Relaxed structures from a DFT study of a Si vacancy near the interface of pseudomorphic Ge on Si(001)

They can include metastable forms and reference structures, such as a clean host or a free molecule. Learned potentials proposed many of the starting structures, and made any amorphous part.

A periodic cell (Ge120Si119, charge -1, net moment 1 μB), relaxed in r2SCAN:
239
Lattice="12.174 0 0 0 12.174 0 0 0 33.8162" pbc="T T T"
Ge 7.914 0.599 0.708
Ge 11.567 1.816 0.707
Ge 3.046 3.033 0.707
Ge 6.699 4.251 0.708
Ge 10.356 5.466 0.705
Ge 1.831 6.685 0.704
Ge 5.482 7.903 0.705
Ge 9.135 9.118 0.705
Ge 0.61 10.336 0.704
Ge 4.26 11.552 0.704
Ge 3.653 1.208 2.173
Ge 7.306 2.427 2.175
Ge 10.959 3.644 2.175
Ge 2.437 4.862 2.174
Ge 6.089 6.08 2.174
Ge 9.744 7.295 2.172
Ge 1.221 8.514 2.172
Ge 4.872 9.731 2.173
Ge 8.524 10.947 2.173
Ge 0.002 12.165 2.172
Ge 1.824 0.609 3.634
Ge 5.476 1.827 3.634
Ge 9.129 3.045 3.636
Ge 0.608 4.263 3.636
Ge 4.26 5.48 3.635
Ge 7.914 6.697 3.633
Ge 11.566 7.914 3.633
Ge 3.043 9.132 3.634
Ge 6.695 10.349 3.634
Ge 10.347 11.567 3.634
Ge 6.086 0.005 5.099
Ge 9.738 1.222 5.099
Ge 1.216 2.439 5.099
Ge 4.868 3.656 5.099
Ge 8.519 4.874 5.099
Ge 12.171 6.091 5.1
Ge 3.65 7.308 5.098
Ge 7.302 8.525 5.097
Ge 10.955 9.742 5.097
Ge 2.434 10.961 5.099
Ge 7.909 0.623 6.563
Ge 11.56 1.84 6.563
Ge 3.039 3.057 6.562
Ge 6.69 4.274 6.563
Ge 10.341 5.493 6.562
Ge 1.821 6.708 6.561
Ge 5.473 7.926 6.561
Ge 9.126 9.143 6.56
Ge 0.604 10.361 6.56
Ge 4.258 11.58 6.562
Ge 12.169 0.015 8.025
Ge 3.65 1.236 8.028
Ge 7.301 2.452 8.029
Ge 10.95 3.67 8.027
Ge 2.428 4.885 8.027
Ge 6.079 6.103 8.027
Ge 9.728 7.321 8.027
Ge 1.211 8.536 8.024
Ge 4.864 9.755 8.024
Ge 8.517 10.972 8.025
Ge 1.82 0.632 9.486
Ge 5.473 1.854 9.495
Ge 9.122 3.072 9.493
Ge 0.598 4.288 9.49
Ge 4.251 5.502 9.492
Ge 7.899 6.723 9.494
Ge 11.555 7.937 9.486
Ge 3.035 9.154 9.486
Ge 6.688 10.371 9.487
Ge 10.34 11.591 9.487
Ge 1.208 2.461 10.948
Ge 10.946 9.765 10.95
Ge 6.081 0.025 10.952
Ge 9.731 1.245 10.952
Ge 4.866 3.685 10.961
Ge 8.513 4.903 10.959
Ge 12.161 6.118 10.955
Ge 3.638 7.332 10.954
Ge 7.286 8.552 10.961
Ge 2.425 10.981 10.95
Ge 7.903 0.646 12.416
Ge 11.556 1.861 12.414
Ge 3.03 3.077 12.411
Ge 6.686 4.312 12.43
Ge 10.336 5.521 12.425
Ge 1.81 6.737 12.418
Ge 5.453 7.951 12.427
Ge 9.119 9.167 12.414
Ge 0.596 10.382 12.413
Ge 4.252 11.593 12.413
Ge 12.157 0.033 13.876
Ge 3.64 1.248 13.868
Ge 7.296 2.477 13.878
Ge 10.947 3.691 13.876
Ge 2.424 4.908 13.869
Ge 6.083 6.146 13.903
Ge 9.729 7.354 13.891
Ge 1.197 8.564 13.887
Ge 4.832 9.775 13.898
Ge 8.511 10.994 13.877
Ge 1.814 0.64 15.332
Ge 5.462 1.865 15.328
Ge 9.12 3.091 15.34
Ge 0.599 4.307 15.333
Ge 4.24 5.525 15.336
Ge 6.682 10.379 15.332
Ge 10.331 11.612 15.346
Ge 7.911 6.774 15.372
Ge 11.547 7.978 15.362
Ge 2.996 9.19 15.376
Ge 6.064 0.028 16.78
Ge 9.721 1.267 16.808
Ge 1.21 2.471 16.782
Ge 4.859 3.693 16.791
Ge 8.518 4.926 16.804
Ge 12.161 6.136 16.798
Ge 3.631 7.348 16.809
Ge 10.933 9.806 16.842
Ge 7.323 8.616 16.859
Ge 2.354 11.017 16.861
Si 7.885 0.632 18.198
Si 11.564 1.879 18.201
Si 3.03 3.078 18.194
Si 6.688 4.292 18.192
Si 10.337 5.555 18.213
Si 1.796 6.761 18.219
Si 5.473 7.946 18.202
Si 4.245 11.592 18.195
Si 9.132 9.291 18.319
Si 0.501 10.485 18.326
Si 3.64 1.241 19.542
Si 7.315 2.465 19.531
Si 10.921 3.699 19.534
Si 2.412 4.908 19.548
Si 6.088 6.11 19.546
Si 4.864 9.764 19.547
Si 9.735 7.389 19.574
Si 1.166 8.599 19.577
Si 11.966 0.144 19.73
Si 8.599 11.17 19.723
Si 1.793 0.643 20.888
Si 5.493 1.811 20.89
Si 9.223 2.775 20.886
Si 0.575 4.31 20.9
Si 4.259 5.482 20.898
Si 7.941 6.632 20.906
Si 3.033 9.159 20.909
Si 6.72 10.341 20.893
Si 11.5 8.103 20.969
Si 10.018 0.403 21.684
Si 4.875 3.636 22.242
Si 8.577 4.713 22.191
Si 12.139 6.172 22.243
Si 1.2 2.455 22.253
Si 3.649 7.312 22.252
Si 7.336 8.49 22.253
Si 10.848 10.049 22.279
Si 2.407 10.98 22.261
Si 6.103 12.145 22.257
Si 8.094 0.476 23.421
Si 11.499 1.626 23.424
Si 3.048 3.028 23.602
Si 6.738 4.202 23.574
Si 10.35 5.413 23.578
Si 1.822 6.683 23.604
Si 5.497 7.888 23.599
Si 9.165 9.092 23.62
Si 0.592 10.319 23.624
Si 4.263 11.549 23.604
Si 7.4 2.319 24.837
Si 10.951 3.51 24.838
Si 6.11 6.038 24.936
Si 9.744 7.239 24.949
Si 3.664 1.198 24.959
Si 2.437 4.846 24.952
Si 1.226 8.497 24.968
Si 4.876 9.715 24.959
Si 8.52 10.911 24.955
Si 0.025 12.154 24.959
Si 1.843 0.588 26.324
Si 5.547 1.776 26.252
Si 9.15 2.988 26.267
Si 0.589 4.178 26.252
Si 4.278 5.444 26.301
Si 7.921 6.655 26.314
Si 11.568 7.866 26.309
Si 3.054 9.099 26.322
Si 6.699 10.321 26.322
Si 10.359 11.529 26.303
Si 4.91 3.604 27.634
Si 8.535 4.815 27.647
Si 12.173 6.019 27.637
Si 9.751 1.182 27.662
Si 1.228 2.409 27.672
Si 3.67 7.267 27.672
Si 7.311 8.487 27.672
Si 10.963 9.702 27.667
Si 2.446 10.929 27.678
Si 6.096 12.149 27.672
Si 7.925 0.584 29.031
Si 11.572 1.797 29.029
Si 3.072 3.014 29.01
Si 6.712 4.225 29.021
Si 10.353 5.437 29.018
Si 1.828 6.646 29.008
Si 5.488 7.883 29.038
Si 9.137 9.101 29.032
Si 0.614 10.315 29.03
Si 4.27 11.544 29.036
Si 3.658 1.196 30.394
Si 7.312 2.408 30.395
Si 10.964 3.623 30.393
Si 2.455 4.838 30.382
Si 6.101 6.054 30.39
Si 9.748 7.27 30.384
Si 1.223 8.481 30.379
Si 4.879 9.715 30.395
Si 8.528 10.931 30.393
Si 0.006 12.146 30.392
Si 0.622 4.237 31.749
Si 3.046 9.104 31.749
Si 1.83 0.59 31.756
Si 5.483 1.807 31.759
Si 9.137 3.023 31.759
Si 4.271 5.457 31.754
Si 7.923 6.672 31.755
Si 11.572 7.887 31.75
Si 6.702 10.329 31.76
Si 10.353 11.544 31.758
Si 9.743 1.199 33.117
Si 1.222 2.417 33.116
Si 4.875 3.635 33.118
Si 8.529 4.851 33.118
Si 0.011 6.066 33.11
Si 3.66 7.286 33.112
Si 7.312 8.502 33.114
Si 10.962 9.717 33.111
Si 2.438 10.935 33.109
Si 6.09 12.156 33.117

A periodic cell (Ge120Si119, charge -1, net moment 1 μB), relaxed in r2SCAN:
239
Lattice="12.174 0 0 0 12.174 0 0 0 33.8162" pbc="T T T"
Ge 7.904 0.601 0.706
Ge 11.559 1.818 0.708
Ge 3.037 3.035 0.706
Ge 6.688 4.253 0.706
Ge 10.342 5.471 0.708
Ge 1.821 6.688 0.705
Ge 5.471 7.905 0.703
Ge 9.123 9.123 0.705
Ge 0.602 10.339 0.706
Ge 4.252 11.554 0.701
Ge 3.649 1.21 2.172
Ge 7.301 2.43 2.174
Ge 10.955 3.647 2.176
Ge 2.434 4.864 2.174
Ge 6.084 6.082 2.173
Ge 9.737 7.3 2.175
Ge 1.217 8.517 2.174
Ge 4.867 9.734 2.172
Ge 8.519 10.952 2.174
Ge 12.173 12.168 2.175
Ge 1.825 0.608 3.636
Ge 5.475 1.824 3.635
Ge 9.128 3.042 3.636
Ge 0.609 4.26 3.637
Ge 4.259 5.477 3.636
Ge 7.911 6.694 3.635
Ge 11.565 7.912 3.636
Ge 3.043 9.131 3.637
Ge 6.693 10.347 3.635
Ge 10.346 11.564 3.636
Ge 6.09 0.002 5.101
Ge 9.743 1.219 5.101
Ge 1.222 2.437 5.102
Ge 4.872 3.653 5.101
Ge 8.524 4.871 5.101
Ge 0.004 6.089 5.101
Ge 3.655 7.306 5.101
Ge 7.306 8.523 5.099
Ge 10.96 9.741 5.1
Ge 2.44 10.96 5.103
Ge 7.916 0.616 6.564
Ge 11.57 1.832 6.565
Ge 3.047 3.05 6.567
Ge 6.697 4.267 6.565
Ge 10.352 5.482 6.563
Ge 1.83 6.701 6.566
Ge 5.481 7.919 6.564
Ge 9.133 9.136 6.561
Ge 0.613 10.353 6.564
Ge 4.266 11.575 6.568
Ge 0.011 0.008 8.029
Ge 3.665 1.231 8.037
Ge 7.313 2.445 8.03
Ge 10.966 3.661 8.03
Ge 2.443 4.878 8.033
Ge 6.092 6.096 8.031
Ge 9.745 7.312 8.024
Ge 1.226 8.53 8.03
Ge 4.876 9.748 8.03
Ge 8.53 10.965 8.026
Ge 1.838 0.619 9.495
Ge 5.492 1.848 9.503
Ge 9.139 3.057 9.494
Ge 0.617 4.271 9.497
Ge 4.268 5.493 9.499
Ge 7.922 6.708 9.491
Ge 11.57 7.925 9.488
Ge 3.052 9.142 9.496
Ge 6.704 10.362 9.49
Ge 10.357 11.577 9.489
Ge 6.101 0.016 10.958
Ge 9.753 1.231 10.954
Ge 1.234 2.446 10.96
Ge 4.892 3.681 10.974
Ge 8.535 4.887 10.959
Ge 0.005 6.104 10.955
Ge 3.66 7.32 10.967
Ge 7.319 8.539 10.952
Ge 10.968 9.753 10.952
Ge 2.45 10.969 10.963
Ge 7.928 0.627 12.419
Ge 11.578 1.84 12.419
Ge 3.063 3.056 12.425
Ge 6.721 4.301 12.445
Ge 10.357 5.5 12.425
Ge 1.825 6.716 12.423
Ge 5.498 7.933 12.42
Ge 9.143 9.153 12.417
Ge 0.617 10.366 12.418
Ge 4.281 11.58 12.427
Ge 0.009 0.015 13.885
Ge 3.676 1.23 13.893
Ge 7.324 2.455 13.884
Ge 10.969 3.669 13.88
Ge 2.439 4.885 13.877
Ge 6.128 6.144 13.917
Ge 9.754 7.335 13.888
Ge 1.221 8.545 13.89
Ge 4.901 9.755 13.89
Ge 8.545 10.98 13.886
Ge 1.84 0.622 15.341
Ge 9.147 3.063 15.346
Ge 0.618 4.263 15.346
Ge 4.272 5.505 15.32
Ge 3.063 9.149 15.33
Ge 5.511 1.835 15.354
Ge 7.953 6.789 15.403
Ge 11.565 7.95 15.361
Ge 6.731 10.37 15.36
Ge 10.362 11.589 15.359
Ge 6.14 0.014 16.833
Ge 9.751 1.243 16.827
Ge 1.195 2.422 16.822
Ge 4.861 3.675 16.776
Ge 8.534 4.904 16.795
Ge 0.015 6.104 16.794
Ge 3.686 7.329 16.792
Ge 10.976 9.779 16.849
Ge 2.458 10.969 16.797
Ge 7.404 8.646 16.925
Si 3.042 3.044 18.185
Si 6.676 4.312 18.168
Si 10.357 5.51 18.2
Si 1.853 6.707 18.188
Si 5.512 7.96 18.204
Si 0.642 10.388 18.226
Si 4.287 11.581 18.19
Si 7.958 0.631 18.278
Si 11.573 1.753 18.268
Si 9.223 9.355 18.423
Si 3.635 1.214 19.536
Si 7.262 2.494 19.512
Si 10.938 3.644 19.533
Si 2.431 4.868 19.536
Si 6.09 6.118 19.543
Si 1.246 8.527 19.539
Si 9.774 7.356 19.564
Si 4.923 9.779 19.557
Si 12.041 12.055 19.677
Si 8.759 11.293 19.948
Si 1.788 0.563 20.855
Si 5.46 1.825 20.889
Si 9.094 3.02 20.874
Si 0.598 4.24 20.886
Si 4.259 5.48 20.89
Si 7.928 6.71 20.894
Si 11.601 7.932 20.93
Si 3.077 9.14 20.898
Si 6.761 10.409 20.925
Si 9.557 0.939 21.908
Si 10.949 9.881 22.06
Si 1.172 2.377 22.213
Si 4.837 3.641 22.244
Si 8.506 4.857 22.238
Si 0.004 6.067 22.242
Si 3.656 7.302 22.251
Si 7.321 8.54 22.255
Si 2.41 10.944 22.25
Si 6.02 12.172 22.278
Si 11.429 1.651 23.391
Si 9.203 9.153 23.522
Si 0.555 10.302 23.544
Si 7.89 0.587 23.554
Si 2.996 3.013 23.586
Si 6.674 4.248 23.594
Si 10.339 5.45 23.586
Si 1.824 6.676 23.601
Si 5.486 7.908 23.599
Si 4.211 11.549 23.62
Si 10.906 3.532 24.837
Si 7.293 2.411 24.932
Si 2.415 4.839 24.95
Si 9.736 7.306 24.919
Si 1.199 8.508 24.937
Si 8.515 10.932 24.916
Si 12.133 12.135 24.892
Si 3.618 1.205 24.963
Si 6.075 6.075 24.956
Si 4.856 9.724 24.962
Si 0.556 4.189 26.245
Si 1.774 0.59 26.285
Si 5.465 1.805 26.3
Si 9.119 3.014 26.286
Si 4.244 5.455 26.31
Si 7.915 6.686 26.295
Si 11.552 7.889 26.298
Si 3.023 9.109 26.307
Si 6.697 10.331 26.299
Si 10.329 11.543 26.289
Si 8.518 4.85 27.65
Si 12.145 6.035 27.628
Si 9.725 1.193 27.659
Si 1.189 2.411 27.657
Si 4.862 3.63 27.667
Si 3.634 7.283 27.668
Si 7.295 8.504 27.664
Si 10.941 9.72 27.658
Si 2.407 10.942 27.654
Si 6.077 12.154 27.662
Si 7.901 0.593 29.027
Si 11.545 1.807 29.028
Si 3.025 3.023 29.017
Si 6.692 4.244 29.021
Si 10.335 5.456 29.022
Si 1.799 6.657 29.006
Si 5.466 7.895 29.025
Si 9.119 9.114 29.028
Si 0.59 10.329 29.025
Si 4.241 11.55 29.016
Si 3.639 1.201 30.385
Si 7.297 2.421 30.391
Si 10.945 3.635 30.392
Si 2.422 4.849 30.385
Si 6.081 6.07 30.387
Si 9.731 7.287 30.387
Si 1.199 8.493 30.376
Si 4.855 9.725 30.383
Si 8.511 10.942 30.391
Si 12.161 12.156 30.391
Si 4.251 5.463 31.749
Si 3.028 9.11 31.744
Si 1.815 0.594 31.753
Si 5.467 1.814 31.751
Si 9.121 3.031 31.759
Si 0.599 4.246 31.755
Si 7.905 6.682 31.754
Si 11.555 7.897 31.754
Si 6.682 10.336 31.751
Si 10.337 11.552 31.758
Si 9.732 1.206 33.117
Si 1.211 2.422 33.115
Si 4.862 3.641 33.112
Si 8.515 4.86 33.117
Si 12.168 6.075 33.115
Si 3.646 7.292 33.109
Si 7.296 8.512 33.112
Si 10.95 9.727 33.114
Si 2.425 10.94 33.108
Si 6.078 12.164 33.112

A periodic cell (Ge120Si119, charge -1, net moment 1 μB), relaxed in r2SCAN:
239
Lattice="12.174 0 0 0 12.174 0 0 0 33.8162" pbc="T T T"
Ge 7.919 0.618 0.704
Ge 11.572 1.834 0.704
Ge 3.05 3.052 0.702
Ge 6.7 4.269 0.704
Ge 10.352 5.486 0.706
Ge 1.833 6.704 0.705
Ge 5.484 7.922 0.704
Ge 9.136 9.139 0.707
Ge 0.617 10.356 0.705
Ge 4.269 11.576 0.7
Ge 0.001 0.005 2.173
Ge 3.653 1.223 2.171
Ge 7.304 2.44 2.173
Ge 10.957 3.657 2.173
Ge 2.437 4.875 2.172
Ge 6.087 6.093 2.173
Ge 9.739 7.309 2.175
Ge 1.219 8.527 2.173
Ge 4.871 9.747 2.171
Ge 8.522 10.963 2.174
Ge 1.828 0.61 3.634
Ge 5.478 1.826 3.636
Ge 9.13 3.045 3.634
Ge 0.61 4.263 3.634
Ge 4.261 5.48 3.635
Ge 7.912 6.697 3.636
Ge 11.566 7.915 3.635
Ge 3.045 9.133 3.634
Ge 6.696 10.349 3.635
Ge 10.348 11.567 3.635
Ge 9.734 1.216 5.099
Ge 1.215 2.434 5.098
Ge 4.866 3.651 5.1
Ge 8.516 4.868 5.1
Ge 12.171 6.086 5.1
Ge 3.648 7.304 5.1
Ge 7.299 8.52 5.101
Ge 10.951 9.737 5.1
Ge 2.431 10.955 5.1
Ge 6.08 12.17 5.102
Ge 7.907 0.604 6.563
Ge 11.562 1.821 6.56
Ge 3.04 3.038 6.563
Ge 6.69 4.256 6.565
Ge 10.342 5.475 6.562
Ge 1.823 6.689 6.564
Ge 5.473 7.907 6.566
Ge 9.124 9.125 6.564
Ge 0.604 10.341 6.562
Ge 4.254 11.556 6.567
Ge 3.644 1.209 8.029
Ge 7.294 2.427 8.029
Ge 10.949 3.645 8.023
Ge 2.428 4.861 8.03
Ge 6.077 6.078 8.032
Ge 9.728 7.296 8.029
Ge 1.207 8.512 8.029
Ge 4.855 9.726 8.036
Ge 8.508 10.949 8.028
Ge 12.164 12.166 8.025
Ge 1.816 0.595 9.489
Ge 5.468 1.815 9.495
Ge 9.124 3.032 9.487
Ge 0.598 4.249 9.49
Ge 4.252 5.464 9.498
Ge 7.902 6.686 9.496
Ge 11.555 7.9 9.493
Ge 3.028 9.109 9.502
Ge 6.682 10.338 9.495
Ge 10.337 11.554 9.488
Ge 9.726 1.204 10.951
Ge 1.2 2.418 10.951
Ge 4.859 3.637 10.966
Ge 8.514 4.853 10.954
Ge 12.159 6.07 10.958
Ge 3.627 7.276 10.973
Ge 7.285 8.511 10.96
Ge 10.94 9.726 10.953
Ge 2.418 10.941 10.957
Ge 6.069 12.162 10.963
Ge 7.902 0.592 12.417
Ge 11.55 1.804 12.416
Ge 3.021 3.024 12.419
Ge 6.695 4.241 12.422
Ge 10.337 5.457 12.424
Ge 1.799 6.656 12.444
Ge 5.456 7.901 12.424
Ge 9.115 9.117 12.418
Ge 0.591 10.33 12.418
Ge 4.239 11.55 12.426
Ge 3.618 1.201 13.89
Ge 7.298 2.412 13.889
Ge 10.94 3.622 13.887
Ge 2.391 4.813 13.916
Ge 6.08 6.071 13.876
Ge 9.724 7.287 13.878
Ge 1.195 8.502 13.883
Ge 4.842 9.726 13.893
Ge 8.51 10.942 13.884
Ge 12.148 12.151 13.885
Ge 5.456 1.808 15.33
Ge 4.247 5.451 15.319
Ge 7.901 6.694 15.345
Ge 11.546 7.894 15.344
Ge 6.679 10.335 15.341
Ge 1.788 0.586 15.36
Ge 9.128 3.007 15.36
Ge 0.566 4.167 15.402
Ge 3.007 9.123 15.355
Ge 10.332 11.542 15.358
Ge 9.718 1.179 16.848
Ge 4.833 3.628 16.791
Ge 8.504 4.853 16.792
Ge 12.16 6.053 16.794
Ge 3.659 7.282 16.775
Ge 7.323 8.534 16.82
Ge 10.944 9.714 16.826
Ge 2.376 10.943 16.836
Ge 6.06 12.162 16.797
Ge 1.115 2.31 16.925
Si 7.878 0.571 18.224
Si 3.007 2.997 18.203
Si 6.667 4.25 18.187
Si 10.337 5.447 18.198
Si 1.844 6.645 18.167
Si 5.477 7.913 18.184
Si 4.232 11.55 18.191
Si 9.121 9.201 18.265
Si 0.558 10.327 18.282
Si 11.47 1.602 18.424
Si 7.274 2.431 19.539
Si 2.429 4.838 19.543
Si 6.088 6.089 19.535
Si 9.756 7.312 19.532
Si 1.258 8.462 19.511
Si 4.886 9.743 19.535
Si 3.595 1.177 19.557
Si 10.92 3.602 19.563
Si 8.65 11.072 19.67
Si 11.924 11.838 19.956
Si 1.755 0.547 20.925
Si 5.442 1.817 20.897
Si 9.093 3.027 20.93
Si 0.592 4.245 20.893
Si 4.261 5.476 20.889
Si 7.922 6.717 20.885
Si 11.601 7.933 20.874
Si 3.06 9.131 20.889
Si 6.733 10.394 20.855
Si 11.141 10.012 21.908
Si 9.752 1.076 22.052
Si 6.112 0.014 22.25
Si 4.866 3.655 22.25
Si 8.516 4.891 22.241
Si 0.016 6.098 22.238
Si 3.684 7.316 22.243
Si 7.349 8.58 22.212
Si 1.2 2.417 22.255
Si 2.501 10.959 22.277
Si 9.266 9.306 23.391
Si 7.971 0.657 23.539
Si 11.491 1.806 23.521
Si 3.035 3.049 23.599
Si 6.697 4.282 23.6
Si 10.356 5.507 23.586
Si 1.847 6.709 23.593
Si 5.526 7.945 23.585
Si 0.632 10.37 23.554
Si 4.31 11.582 23.619
Si 9.79 7.425 24.837
Si 0.006 0.026 24.914
Si 7.324 2.449 24.934
Si 10.959 3.651 24.919
Si 6.107 6.118 24.949
Si 1.228 8.546 24.932
Si 8.563 10.997 24.89
Si 3.666 1.233 24.961
Si 2.447 4.883 24.956
Si 4.904 9.752 24.962
Si 7.966 6.768 26.245
Si 1.824 0.627 26.297
Si 5.5 1.848 26.305
Si 9.143 3.068 26.297
Si 0.607 4.271 26.294
Si 4.278 5.503 26.309
Si 11.577 7.944 26.286
Si 3.057 9.153 26.299
Si 6.748 10.368 26.283
Si 10.367 11.588 26.287
Si 8.55 4.922 27.628
Si 0.003 6.107 27.649
Si 6.115 0.016 27.653
Si 9.754 1.238 27.657
Si 1.227 2.453 27.663
Si 4.888 3.674 27.666
Si 3.66 7.327 27.666
Si 7.332 8.547 27.655
Si 10.97 9.765 27.658
Si 2.444 10.977 27.661
Si 7.932 0.629 29.024
Si 11.576 1.843 29.027
Si 3.056 3.063 29.024
Si 6.723 4.3 29.006
Si 10.36 5.501 29.022
Si 1.83 6.714 29.02
Si 5.497 7.935 29.016
Si 9.15 9.15 29.027
Si 0.62 10.365 29.026
Si 4.28 11.582 29.014
Si 0.01 0.016 30.39
Si 3.667 1.233 30.382
Si 7.322 2.464 30.375
Si 10.965 3.67 30.386
Si 2.44 4.887 30.386
Si 6.099 6.109 30.384
Si 9.751 7.322 30.391
Si 1.224 8.537 30.389
Si 4.882 9.757 30.384
Si 8.534 10.975 30.39
Si 5.493 1.847 31.743
Si 4.27 5.494 31.747
Si 3.055 9.143 31.749
Si 1.84 0.621 31.75
Si 9.14 3.059 31.753
Si 0.616 4.275 31.753
Si 7.923 6.711 31.754
Si 11.575 7.926 31.758
Si 6.706 10.363 31.752
Si 10.358 11.579 31.757
Si 6.096 0.017 33.107
Si 9.745 1.23 33.113
Si 1.224 2.446 33.111
Si 4.875 3.666 33.108
Si 8.527 4.882 33.114
Si 0.006 6.097 33.116
Si 3.659 7.316 33.111
Si 7.31 8.535 33.114
Si 10.963 9.751 33.116
Si 2.443 10.967 33.111
